Simulation summary

At the ωB97M-V//ωB97X-D3(BJ) level, the gas-phase dissociative ionization e⁻ + POCl2 → PCl2⁺ + O + 2 e⁻ (remark: not checked against measurements) shows a thermochemical threshold at 0 K of 13.28 eV.
According to r2SCAN meta-GGA, the W_{Ta}-Va_{Ta} associate in cubic Ta (space group Im3̄m) (in the most stable geometry along its diffusion pathway) (remark: the same calculation in PBEsol missed its lab check) has a defect relaxation volume of -10.5 Å3.